First-principles data

compound	symmetry	case	theory	remark	result
ZrWTe8	P422, No. 89	-	DFT-PBEsol	-	calculated density 7.455 g/cc; nearest-neighbor distance averaged over all atoms 2.840 Å; unit-cell parameter a 6.481 Å; c 6.873 Å; average distance from the W site to its 8 nearest neighbors 2.829 Å
Li2TaSbO6	R-3, No. 148	-	DFT (r2SCAN)	-	calculated minimum direct band gap 4.150 eV
LiFe2Al3O8	R3m, No. 160	-	PBE+U	-	formation energy -2.69 eV atom⁻¹
Bi2Te2Se	R-3m, No. 166	(0001) biaxial strain, ε∥ = -4.5%, ε⊥ = 0	PBE+D3(BJ)	-	nearest-neighbor distance averaged over all atoms 3.002 Å; smallest first-neighbour distance of selenium 3.013 Å; distance from Se to its farthest first-shell neighbor 3.013 Å
BaCaTi2O6	P4mm, No. 99	-	SevenNet-l3i5 (machine-learned potential)	-	volume per atom 12.8 Å^3/atom
Pb4C3Ge	Amm2, No. 38	biaxial ε∥ = -1%, (010) plane	DFT (r2SCAN)	-	unit-cell parameter a 3.835 Å; unit-cell edge length b 8.043 Å; c 11.23 Å; calculated density 8.985 g/cc; nearest-neighbor distance averaged over all atoms 2.358 Å; smallest first-neighbour distance of carbon 2.288 Å
vacancy-ordered double perovskite Rb2SnBr6	Fm-3m	+1% biaxial strain in the (110) plane	DFT-PBE	doubtful	orientationally averaged effective hole mass (harmonic average) 1.353 mₑ
AgZn	R-3m, No. 166	-	DFT (LDA)	-	calculated density 9.695 g/cc; nearest-neighbor distance averaged over all atoms 2.711 Å; unit-cell parameter a 2.808 Å; c 13.04 Å; average distance from the Ag site to its 12 nearest neighbors 2.759 Å
RbNaPb2Cl6	P4/mmm	-	BLYP	-	me* 0.66 mₑ
CdMnPI	Cm	-	DFT (LDA)	-	density of electronic states g(E) within roughly 0.4 eV on either side of the Fermi level 0.409 states/eV per atom; largest local magnetic moment (spin contribution) 3.506 μB
B2 AuZn	-	-	DFT-PBE	without LO-TO splitting	highest Γ-point phonon frequency 128 cm⁻¹
Sc2AlN3	P-3m1, No. 164	-1.6% uniaxial strain parallel to [0001]	GW (G₀W₀@PBE)	doubtful: the result may have an error that comes from the set-up or the analysis	calculated minimum direct band gap 2.918 eV
Sr2HfTiO6	Amm2	-	DFT (r2SCAN)	doubtful: it includes the strain energy of another functional's geometry	formation energy -3.59 eV atom⁻¹
Fe2CoPt2Cu3	Pmm2, No. 25	-	PW91	-	density of electronic states g(E) within roughly 0.2 eV on either side of the Fermi level 0.700 states/eV per atom; spin polarization P close to the Fermi level -60.01 %; largest local magnetic moment (spin contribution) 2.934 μB
B3N2P	Imm2, No. 44	-	DFT-PBE	-	unit-cell parameter a 2.792 Å; unit-cell edge length b 8.440 Å; c 3.961 Å; calculated density 3.253 g/cc; nearest-neighbor distance averaged over all atoms 1.648 Å; smallest first-neighbour distance of boron 1.601 Å
BaSrIrO4	I4mm	+1.6% biaxial strain in the (001) plane	vdW-DF-C09	-	density of electronic states g(E) within roughly 0.2 eV on either side of the Fermi level 0.565 states/eV per atom